DFT results

Crystal & Symmetry & System & Functional & Remark & Surface energy γ [J/m2] \\
\hline
(1 1 0) molybdenum phosphide surface & I4_1md, tetragonal & 4.5 Å thick & PET-MAD-S 1.6 (machine-learned potential) & - & 1.92 \\
(1 0 0) GaAgBaGe2 surface & I-4m2, tetragonal & 9.2 Å thick & r2SCAN & - & 0.66 \\
(11-20) SrBaNCl surface & R3m, rhombohedral & 7.9 Å thick & HSE12s & doubtful: it includes the strain energy of another functional's geometry & 0.52 \\
(1 0 0) Al4Ti2Y surface & I4/mmm, tetragonal & 3.4 Å thick & rMS-RPBEl & doubtful: it includes the strain energy of another functional's geometry & 1.76 \\
(0 1 0) In2Pd surface & Fddd, orthorhombic & 7.4 Å thick & r²SCAN+SOC & doubtful: it includes the strain energy of another functional's geometry & 0.80 \\
ScPd4Au & Cmmm & (100) surface, 4.0 Å film & r2SCAN & - & 1.65 \\
(0 0 1) CdPb2Te3 surface & Immm, orthorhombic & 13.2 Å thick & HISS & doubtful: it includes the strain energy of another functional's geometry & 0.26 \\
Hf2RuAu6 & C2/m & (100) surface, 12.0 Å film & optB88-vdW & doubtful: it includes the strain energy of another functional's geometry & 1.57 \\